Computed values

monoclinic ordered Cs0.5Na0.5GeH3 (space group Pm, No. 6) was studied in GGA-PBEsol (remark: doubtful), where its hole mass (harmonic mean over directions) equals 1.576 m_e.
Within r²SCAN, tetragonal La2PtZnN (space group P4/mmm, No. 123) (remark: without LO-TO splitting) is found to have a highest zone-center phonon of 587 cm⁻¹.
Within rev-vdW-DF2, orthorhombic ordered Ge0.5Si4.5C (space group Pmm2, No. 25) (uniaxial strain ε = +0.8% along [100]) is found to have a density of states within about 0.4 eV of the Fermi level of 0.049 states/eV per atom.
Measurements on Y2Si2O7 (phase not stated) find a refractive index of 1.738 (at 589 nm, middle principal value). beta-Y2Si2O7 (space group C2/m, No. 12) was studied in r2SCAN+D3(BJ)-ATM, where its mean electronic relative permittivity equals 3.060 and its long-wavelength refractive index (mean over directions) equals 1.749.